r²SCAN with HSE06 band edges predicts that Mg on Cu's site in Cu3VSe4 (P-43m) has a charge-state transition level (0/+) referenced to the VBM of 0.78 eV and a charge-state transition level (0/+) under the CBM of 0.95 eV.
DFT-HSE06 predicts that a substitutional bromine impurity at the selenium site in fischesserite Ag₃AuSe₂ has a charge-state transition level (0/+) referenced to the VBM of 0.89 eV and a charge-state transition level (0/+) under the CBM of 0.00 eV.
r²SCAN+rVV10 with HSE06 band edges predicts that O on Cl's site in Mg(NH3)2Cl2 (C2/m) (remark: The perfect crystal gains by a distortion that a defect or a carrier set off in another calculation, so it is probably unstable at 0 K, and these numbers are for the undistorted form) has an unpaired-spin count for q = +1 of 0.00, an unpaired-spin count for q = 0 of 1 and an unpaired-spin count for q = -1 of 0.00.
r²SCAN+rVV10 predicts that ordered Mg₀.₂Cd₀.₈S (210) (No. 82) (terminated by MgCd₄S₅ over MgCd₄S₅) has a perpendicular relaxation of the outermost sulfur atoms away from the slab's central plane of 0.15 Å, a perpendicular relaxation of the outermost cadmium atoms away from the slab's central plane of -0.44 Å and a perpendicular relaxation of the outermost magnesium atoms away from the slab's central plane of -0.37 Å.
DFT-r2SCAN predicts that stannite CZTSe has a ΔHf of -0.47 eV atom⁻¹. When Cu2ZnSnSe4 (I-4) is measured, the formation enthalpy is -0.50773 eV/atom (298 K, calorimetry from elements).
r²SCAN+rVV10 with HSE06 band edges predicts that a substitutional barium impurity at the cesium site in cesium hexachlorogermanate (No. 225) (in the growth that favours it most) (remark: further charges may be stable) has a formation energy with the Fermi level at midgap of -0.24 eV.
r²SCAN+rVV10 with HSE06 band edges predicts that a substitutional iron impurity at the strontium site in NaCl-type strontium telluride has a ZPL energy for hole capture by the -1 charge state of 1.68 eV, a Franck–Condon shift for hole capture at charge -1 of 0.32 eV, a PL peak position for radiative hole capture by the -1 charge state of 1.36 eV and a PL FWHM (300 K, hole capture, initial charge -1) of 0.31 eV.
DFT-r2SCAN predicts that the (102) facet of permingeatite (Cu₃SbSe₄) (terminated by Se over Cu₃SbSe₂) has an E_surf of 0.29 J/m².
r²SCAN with HSE06 band edges gives N on S's site in Ag2MgSnS4 (P-42m) a charge-state transition level (-/0) referenced to the VBM of 0.90 eV and a charge-state transition level (-/0) under the CBM of 0.70 eV.
DFT-HSE06 predicts that cristobalite-type boron arsenate (100) (No. 82) (terminated by O over O, from the bulk band edges) has an E_vac − E_VBM of 11.29 eV.
r²SCAN+U gives fresnoite-type K₂V₃O₈ (100) (terminated by O over K) an on-site magnetic moment μ of the outermost V atoms of 0.01 μB.
r²SCAN with HSE06 band edges predicts that Li on Zn's site in Mg2CdZnO4 (I-42m) (in the growth that favours it most) (remark: further charges may be stable) has a formation energy with the Fermi level at midgap of 1.32 eV.
r²SCAN with HSE06 band edges predicts that a tellurium interstitial in Bi₂TeO₆ (No. 14) (in equilibrium with the phases into which the crystal would decompose) (remark: further charges may be stable) has a formation energy at the VBM for charge state -2 of 12.55 eV.
DFT-HSE06 gives hydrogen at an interstitial site in β-magnesium orthosilicate a charge-state transition level (-/+) referenced to the VBM of 4.65 eV and a charge-state transition level (-/+) under the CBM of 1.98 eV.
DFT-r2SCAN predicts that the (1-10) surface of SrRuF6 (P-1) (ending in F over F and F) has a height of occupied surface states above the valence-band maximum (VBM) of 0.49 eV and a direction-averaged surface stress (tensile positive) of 0.7 N/m.
r²SCAN+U gives the (10-1) facet of phosphophyllite (Zn₂Fe(PO₄)₂·4H₂O) (terminated by H over a half layer of H and H) a height of occupied surface states above the valence-band maximum (VBM) of 0.27 eV and a direction-averaged surface stress (tensile positive) of 0.1 N/m.